Task: estimate the DFT-r2SCAN result for cobalt manganese oxide (Co$_2$Mn$_4$O$_{11}$) (P-1).
Answer: calculated density 5.57 g/cm3, formation energy with respect to competing phases 29 meV/atom and energy of cohesion 4.93 eV atom⁻¹

Task: estimate the DFT-r2SCAN result for Bi2Mg6O9 (P-1).
Answer: calculated density 5.96 g/cm3, formation energy with respect to competing phases 45 meV/atom and energy of cohesion 4.81 eV atom⁻¹